First-principles data

MoCu3Se4 [#215], chlorine dopant on a selenium site, 1 in 16
functional: HSE06
substitution energy: 0.7 eV

LaRh2B2N [#139], oxygen dopant on a nitrogen site, 1 in 5
functional: SevenNet-l3i5 (machine-learned potential)
substitution energy: -1.1 eV

Fe3Al2Si3 [#2], zirconium dopant on an aluminum site (13-fold site), 1 in 8
functional: r2SCAN+rVV10
remark: doubtful: it includes the strain energy of another functional's geometry
substitution energy: 1.3 eV

Cd5Hg3Se2Te6 [#25], phosphorus dopant on a tellurium site (site 2 of 4), 1 in 12
functional: r2SCAN+D4
remark: doubtful: it includes the strain energy of another functional's geometry
substitution energy: 1.4 eV

Fe2GeSi [P4/mmm], Sb substituting for Si, 1 in 8
functional: MACE-MPA-0 (machine-learned potential)
substitution energy: 3.0 eV

15R-SiC [R3m], Bi substituting for Si (site 3 of 5), 1 in 20
functional: PBEsol
substitution energy: 6.3 eV

chalcopyrite zinc germanium arsenide, tungsten dopant on a zinc site, 1 in 8
functional: HSE06
remark: doubtful: it includes the strain energy of another functional's geometry
substitution energy: 3.5 eV

NiAs-type magnesium telluride [#194], vanadium dopant on a magnesium site, 1 in 36
functional: r²SCAN
substitution energy: 0.9 eV

A15 V3Ge [Pm-3n], Cr substituting for Ge, 1 in 8
functional: PET-OMat-S (machine-learned potential)
substitution energy: 1.0 eV

CsNaTiO3 [#63], selenium dopant on an oxygen site (6-fold site), 1 in 24
functional: HSE06
substitution energy: 2.8 eV

SrNiAl2 [Cmcm], Sn substituting for Al, 1 in 16
functional: PBEsol
substitution energy: -0.3 eV

Cd3ZnS2Te2 [Pmm2], I substituting for Te (next to 2 Cd and 2 Zn), 1 in 8
functional: r2SCAN+D4+SOC
remark: doubtful: it includes the strain energy of another functional's geometry
substitution energy: 0.9 eV

Hf2Mn3Fe [#166], nickel dopant on a manganese site, 1 in 12
functional: r²SCAN
remark: doubtful
substitution energy: -1.4 eV

Nb5Si3 (pentaniobium trisilicide) [#69], palladium dopant on a silicon site (9-fold site), 1 in 12
functional: LDA
remark: doubtful: it includes the strain energy of another functional's geometry
substitution energy: 1.9 eV

ZrMo2ReS8 [#25], bismuth dopant on a molybdenum site (site 2 of 2), 1 in 4
functional: r2SCAN+D3(BJ)
substitution energy: 4.3 eV

Ta2WN3 [#143], hafnium dopant on a tungsten site, 1 in 6
functional: PBEsol
substitution energy: -4.3 eV

BaSi2 [P4332], Sr substituting for Ba, 1 in 8
functional: PBEsol
substitution energy: 0.1 eV

pyrite-type palladium pernitride [#205], rhodium dopant on a palladium site, 1 in 8
functional: SG4
remark: doubtful
substitution energy: -0.7 eV

hexagonal YGaO3 [#185], sulfur dopant on an oxygen site (site 3 of 4), 1 in 18
functional: LDA
remark: doubtful: it includes the strain energy of another functional's geometry
substitution energy: 4.1 eV

WRh3 [P63/mmc], Pd substituting for Rh, 1 in 18
functional: r²SCAN
substitution energy: 0.5 eV

monoclinic zinc tungstate, selenium dopant on an oxygen site (2-fold site), 1 in 16
functional: r²SCAN
substitution energy: 4.2 eV

NiGaF6 [#148], germanium dopant on a gallium site, 1 in 4
functional: LDA
remark: doubtful: it includes the strain energy of another functional's geometry
substitution energy: -0.4 eV

D022 Pd3In, cadmium dopant on an indium site, 1 in 8
functional: r2SCAN+SOC
remark: doubtful: it includes the strain energy of another functional's geometry
substitution energy: 0.8 eV

TiPt4Se10 [#164], aluminum dopant on a platinum site (site 1 of 2), 1 in 12
functional: r2SCAN+D3(BJ)
substitution energy: -1.2 eV

Rh2Pt [P-3m1], Al substituting for Pt, 1 in 9
functional: MACE-MPA-0 (machine-learned potential)
substitution energy: -2.3 eV

Cu2InGaSe4 [#121], germanium dopant on a gallium site, 1 in 4
functional: GAM
substitution energy: 1.2 eV

CoGa2 [#11], aluminum dopant on a gallium site (11-fold site), 1 in 24
functional: PBEsol
substitution energy: -0.3 eV

Ba2AuZn3 [Fmmm], Cd substituting for Au, 1 in 4
functional: vdW-DF2
remark: doubtful: it includes the strain energy of another functional's geometry
substitution energy: 1.1 eV

Ba2Al [I4/mmm], Zn substituting for Al, 1 in 9
functional: optB88-vdW
remark: doubtful: it includes the strain energy of another functional's geometry
substitution energy: -0.3 eV

MgPbSnS3 [P3m1], Ag substituting for Sn (site 1 of 2), 1 in 8
functional: MACE-MPA-0 (machine-learned potential)
substitution energy: 0.5 eV

InNbO4 (indium niobate) [#13], platinum dopant on an indium site, 1 in 8
functional: MACE-MPA-0 (machine-learned potential)
substitution energy: 3.9 eV

Bi3InSe6 [#8], hafnium dopant on a bismuth site (site 1 of 3), 1 in 9
functional: PBEsol
remark: doubtful: it includes the strain energy of another functional's geometry
substitution energy: -1.9 eV